DFT results

We ran PBEsol on Co<sub>3</sub>Cu intermetallic in C2/m and found that its magnetization M is 1.22 μB/atom.